When the (101) face of BaCdO2 (P4/mmm) is calculated with r2SCAN, the ionization energy is 3.80 eV.
We ran r2SCAN on the (001) surface of BaMn2As2 (I4/mmm) and found that its ionization energy is 1.44 eV.
We ran r2SCAN+rVV10 on the (100) face of Sr3Sn2S7 (Pbam) and found that its ionization energy is 5.86 eV.
When the (20-1) face of monoclinic GeP is calculated with r2SCAN, the ionization energy is 5.52 eV.
We ran r2SCAN on the (001) surface of LiOH (P4/nmm) and found that its ionization energy is 5.26 eV.
We ran r2SCAN on the (010) face of Si2B11P (Cm) and found that its ionization energy is 4.92 eV.
We ran r2SCAN+rVV10 on the (103) face of BaCu2Te2 (I4/mmm) and found that its ionization energy is 3.95 eV.
We ran r2SCAN on the (11-20) face of wurtzite BeSe (P6_3mc) and found that its ionization energy is 6.25 eV.
When the (111) face of fluorite-type BaCl2 is calculated with r2SCAN+rVV10, the ionization energy is 7.47 eV.
In experiments on Cs2Te (Pnma), the ionisation energy is 3.5 eV (photoemission threshold, Eg + Ea). We ran r2SCAN+rVV10 on the (100) face of Cs2Te (I-42d) and found that its ionization energy is 2.95 eV.
We ran PBEsol on the (110) face of Be2As2O7 (Cmmm) and found that its ionization energy is 7.55 eV.
We ran r2SCAN on the (110) face of Na7LiCa8As8 (F-43m) and found that its ionization energy is 3.65 eV.
When the (100) surface of BaCuNbS4 (I-4) is calculated with r2SCAN, the ionization energy is 5.77 eV.
When the (10-10) face of FeN (P6_3mc) is calculated with r2SCAN, the ionization energy is 4.25 eV.
When the (010) face of MgAuAs (Pnma) is calculated with r2SCAN+rVV10, the ionization energy is 4.71 eV.
We ran r2SCAN on the (101) face of CaC2 (P2) and found that its ionization energy is 2.26 eV.